First-principles data

With r2SCAN+U, we obtain for Ni<sub>3</sub>Ti<sub>3</sub>Te<sub>2</sub>O<sub>16</sub> [Cm, No. 8] an electron effective mass along b of 1.2 m_0.
Calculations on Mg<sub>10</sub>PtBi<sub>4</sub> [I4/m, No. 87] with r2SCAN+rVV10 yield a m<sub>e</sub>* (∥ ab) of 0.13 m_0 and a conduction-band effective mass along c of 0.12 m_0.
Calculations on CsLaCdTe<sub>3</sub> [Cmcm, No. 63] with r2SCAN+rVV10 yield an effective electron mass in the a direction of 0.36 m_0, a conduction-band effective mass along c of 1.1 m_0 and an electron effective mass along b of 1.8 m_0.
Calculations on β-BeCl<sub>2</sub> with r²SCAN yield a m<sub>e</sub>* (∥ ab) of 0.96 m_0 and a conduction-band effective mass along c of 1.2 m_0.
Calculations on Be<sub>2</sub>PtBr<sub>8</sub> [C2/m, No. 12] with r2SCAN+rVV10 yield an effective electron mass in the a direction of 10 m_0, an electron effective mass along b of 18 m_0 and a conduction-band effective mass along c of 32 m_0.
Calculations on SnS [P3m1, No. 156] with r2SCAN+rVV10 yield a m<sub>e</sub>* (∥ ab) of 0.36 m_0 and a conduction-band effective mass along c of 0.50 m_0. When SnS (Pnma) is measured, the electron mass is 0.45 m_e (density-of-states, approximate).
Calculations on SiO<sub>2</sub> [C2/m, No. 12] with r²SCAN yield an electron effective mass along b of 0.59 m_0, a conduction-band effective mass along the bc-plane normal of 0.64 m_0 and a conduction-band effective mass along c of 0.78 m_0. As measured, SiO2 (amorphous) has an electron mass of 0.5 m_e (film, tunnelling effective mass, thermally grown thin oxide, Fowler-Nordheim tunnelling).
Calculations on SrCmAtO<sub>6</sub> [P-31c, No. 163] with r²SCAN yield a m<sub>e</sub>* (∥ ab) of 0.80 m_0 and a conduction-band effective mass along c of 1.1 m_0.
Calculations on CsBiFeCl<sub>6</sub> [C2, No. 5] with r2SCAN+U+rVV10 yield a conduction-band effective mass 3° off the bc-plane normal of 9.7 m_0.
With r2SCAN+rVV10, we obtain for SnO [Pca21] a conduction-band effective mass along c of 0.42 m_0, an effective electron mass in the a direction of 0.60 m_0 and an electron effective mass along b of 0.63 m_0.
With r²SCAN, we obtain for AcB<sub>3</sub>O<sub>6</sub> [Ibam, No. 72] a conduction-band effective mass along c of 0.57 m_0, an effective electron mass in the a direction of 0.58 m_0 and an electron effective mass along b of 0.59 m_0.
With r²SCAN, we obtain for Na<sub>5</sub>PaO<sub>5</sub> [C2/m, No. 12] a conduction-band effective mass along c of 0.64 m_0, an electron effective mass along b of 0.69 m_0 and a conduction-band effective mass along the bc-plane normal of 0.83 m_0.
Calculations on PbSnCl<sub>4</sub> [P2<sub>1</sub>/c, No. 14] with r2SCAN+rVV10 yield an electron effective mass m<sub>e</sub>* at 5° to [101] of 0.67 m_0, an electron effective mass along b of 0.84 m_0 and an electron effective mass m<sub>e</sub>* at 5° to [10−1] of 1.2 m_0.
Calculations on Rb3NaMg2Br8 [P-3m1] with r2SCAN+rVV10 yield a m<sub>e</sub>* (∥ ab) of 0.37 m_0 and a conduction-band effective mass along c of 0.35 m_0.
With r2SCAN+rVV10, we obtain for Rb2TlNbCl6 [I4/m] a m<sub>e</sub>* (∥ ab) of 2.9 m_0.
With r2SCAN+rVV10, we obtain for C<sub>3</sub>H<sub>6</sub>N<sub>14</sub>O<sub>2</sub> [P-1, No. 2] an effective mass m<sub>n</sub>* for electrons 10° away from the a axis of 4.8 m_0, an electron effective mass m<sub>e</sub>* at 13° to [011] of 20 m_0 and an electron effective mass m<sub>e</sub>* at 18° to [01−1] of 28 m_0.
With r2SCAN+rVV10, we obtain for Tl3Mg2UTe6 [C2/m] an effective mass m<sub>n</sub>* for electrons 5° away from the a axis of 1.9 m_0, an electron effective mass along b of 2.1 m_0 and an electron effective mass at 5° from c* of 6.5 m_0.
With r²SCAN, we obtain for MgSnTeO<sub>6</sub> [P-31c, No. 163] a m<sub>e</sub>* (∥ ab) of 0.31 m_0 and a conduction-band effective mass along c of 0.29 m_0.
With r²SCAN, we obtain for AgNb4O9(AsO4) [Cmcm] a conduction-band effective mass along c of 0.54 m_0, an electron effective mass along b of 1.4 m_0 and an effective electron mass in the a direction of 7.5 m_0.
With r2SCAN+rVV10, we obtain for BiCl<sub>3</sub> [Pnma, No. 62] an electron effective mass along b of 0.51 m_0, a conduction-band effective mass along c of 0.57 m_0 and an effective electron mass in the a direction of 1.4 m_0.
Calculations on C<sub>12</sub>H<sub>16</sub>O<sub>5</sub> [P-1, No. 2] with r2SCAN+rVV10 yield a m<sub>e</sub>* at 3° from b of 1.4 m_0, an electron effective mass at 18° from c* of 6.1 m_0 and an effective mass m<sub>n</sub>* for electrons 22° away from the a axis of 15 m_0.
With r²SCAN, we obtain for Rb<sub>5</sub>Nb<sub>3</sub>OF<sub>18</sub> [I4cm, No. 108] a conduction-band effective mass along c of 0.59 m_0.
Calculations on Cs<sub>4</sub>SBrF [P2<sub>1</sub>/m, No. 11] with r2SCAN+rVV10 yield an electron effective mass along b of 0.43 m_0, an effective mass m<sub>n</sub>* for electrons 9° away from the a axis of 0.46 m_0 and an electron effective mass at 9° from c* of 0.56 m_0.
Calculations on Re<sub>2</sub>O<sub>5</sub>(SO<sub>4</sub>)<sub>2</sub> [Pbcm, No. 57] with r2SCAN+rVV10 yield a conduction-band effective mass along c of 2.0 m_0 and an effective electron mass in the a direction of 50 m_0.
With r2SCAN+rVV10, we obtain for CsRbSiSe<sub>2</sub>S [C2/m, No. 12] a conduction-band effective mass 20° off the bc-plane normal of 0.74 m_0, an electron effective mass along b of 1.2 m_0 and an electron effective mass in a direction tilted 20 degrees from the c axis of 3.9 m_0.
With r²SCAN, we obtain for Ba2LaAg5S6 [C2/m] an electron effective mass along b of 0.45 m_0, an effective mass m<sub>n</sub>* for electrons 11° away from the a axis of 0.60 m_0 and an electron effective mass at 11° from c* of 3.6 m_0.
Calculations on BaCaGaF<sub>7</sub> [P2/c, No. 13] with r²SCAN yield an electron effective mass in a direction tilted 5 degrees from the c axis of 0.60 m_0 and an effective mass of electrons in the plane perpendicular to that direction of 0.57 m_0.
With r2SCAN+rVV10, we obtain for Cs<sub>2</sub>MnSiSe<sub>4</sub> [Fddd, No. 70] an effective electron mass in the a direction of 1.2 m_0, an electron effective mass along b of 1.6 m_0 and a conduction-band effective mass along c of 3.5 m_0.
Calculations on Er<sub>2</sub>CI<sub>2</sub> [P-3m1, No. 164] with r2SCAN+rVV10 yield a m<sub>e</sub>* (∥ ab) of 0.33 m_0 and a conduction-band effective mass along c of 3.2 m_0.
With r2SCAN+U, we obtain for NaMnCl<sub>3</sub> [R-3, No. 148] a m<sub>e</sub>* (∥ ab) of 6.0 m_0.
With r²SCAN, we obtain for Rb<sub>3</sub>Li<sub>2</sub>TiF<sub>9</sub> [P-3m1, No. 164] a m<sub>e</sub>* (∥ ab) of 33 m_0.
Calculations on Li<sub>3</sub>HfV<sub>2</sub>Se<sub>6</sub> [C2/m, No. 12] with r²SCAN yield an electron effective mass along b of 15 m_0 and an effective mass m<sub>n</sub>* for electrons 2° away from the a axis of 32 m_0.